First-principles data

Q: What does GGA-PBE give for TaBaO3 (Pm-3m)?
A: The compression modulus is 178 GPa.

Q: What does rev-vdW-DF2 give for a nanosheet of ordered SnSe0.5Te0.5?
A: The calculated smallest valence-to-conduction band gap at the same k-point is 0.471 eV.

Task: estimate the HSE06@PBE result for Zr3Sn3N8 (Imm2).
Answer: calculated band gap 2.11 eV

Task: estimate the GGA-PBEsol result for SnCSi6 (P-42m) (-1.5% biaxial strain in the (001) plane).
Answer: V/N 18.3 Å³/atom

Task: estimate the GGA-PBEsol result for CoPt2CrO4 (P-1) (+1.6% (010) biaxial strain).
Answer: calculated band gap 0.00 eV

Task: estimate the BLYP result for IrCuAl6 (P-6m2) (remark: doubtful: it includes the strain energy of another functional's geometry).
Answer: formation energy -0.32 eV per atom

Q: What does GLLB-SC give for a nanosheet of GeSSe (same cell size and shape as SnSSe)?
A: The electron effective mass is 0.35 m₀.

Task: estimate the revPBE result for Sn2Ir (Fm-3m).
Answer: near-Fermi-level density of states (DOS, window half-width ≈ 0.2 eV) 0.468 states/eV per atom and mean magnitude of the group velocity on the Fermi surface 7.195 10⁵ m/s

Q: What does GGA-PBEsol give for HfBaSi3O9 (P-6c2)?
A: The formation energy is -3.16 eV per atom.

Task: estimate the GGA-PBE result for a nanosheet of NbSeS (remark: doubtful).
Answer: electron work function 5.63 eV

Q: What does LDA give for NiPS3 (C2/m) (+1% (001) biaxial strain)?
A: The net magnetic moment μ is 0.00 μB per atom.

Q: What does GGA-PBEsol give for Nb2TiN3 (I4/mmm)?
A: The near-Fermi-level density of states (DOS, window half-width ≈ 0.2 eV) is 0.469 states/eV per atom.